First-principles data

Within GGA-PBEsol, Mo substituting for Co in an off-center position in CoSi2 (space group Fm-3m) (remark: not checked against measurements) is found to have a formation energy relative to the most stable Mo site in the extreme Co-rich limit, where a native defect has zero formation energy of 1.63 eV, a formation energy relative to the most stable Mo site in the extreme Si-rich limit, where a native defect has zero formation energy of 0.77 eV and a relative formation energy of Mo (most stable site = 0) at chemical potentials midway between the two limits of 1.20 eV. Within RPBE, a molybdenum dopant on an aluminum site in Al2Cu (space group I4/mcm) (remark: not checked against measurements) is found to have a formation energy relative to the most stable Mo site in the extreme Cu-rich limit, where a native defect has zero formation energy of 0.00 eV, a formation energy relative to the most stable Mo site in the extreme Al-rich limit, where a native defect has zero formation energy of 0.40 eV and a relative formation energy of Mo (most stable site = 0) at chemical potentials midway between the two limits of 0.00 eV. Within GGA-PBEsol, a molybdenum dopant on a nickel site in AlNi (space group Pm-3m) (remark: not checked against measurements) is found to have a formation energy relative to the most stable Mo site in the extreme Ni-rich limit, where a native defect has zero formation energy of 0.78 eV, a formation energy relative to the most stable Mo site in the extreme Al-rich limit, where a native defect has zero formation energy of 0.00 eV and a relative formation energy of Mo (most stable site = 0) at chemical potentials midway between the two limits of 0.00 eV. A molybdenum dopant on a nickel site in NiSi (space group Pnma) was studied in r²SCAN (remark: not checked against measurements), where its formation energy relative to the most stable Mo site in the extreme Ni-rich limit, where a native defect has zero formation energy equals 0.00 eV, its formation energy relative to the most stable Mo site in the extreme Si-rich limit, where a native defect has zero formation energy equals 0.00 eV and its relative formation energy of Mo (most stable site = 0) at chemical potentials midway between the two limits equals 0.00 eV.